Simulation summary

According to r2SCAN+rVV10, a surface Ru atom (bonded to 6 Al and 4 Ru, and to C of the adsorbate; 0.1 Å above the adsorbate-free surface's top heavy atom; one of 2 alike) beside reacted CF2 (split into CF (on Ru) and F (on Al)) on clean RuAl(110) surface (coverage 1.00 per nm²) (remark: other products may be lower) has a shortest bond length Ru-Al of 2.56 Å, a longest bond length Ru-Al of 2.68 Å, a shortest bond length Ru-Ru of 2.83 Å, a longest bond length Ru-Ru of 3.06 Å and a bond length Ru-C (to the adsorbate) of 1.93 Å.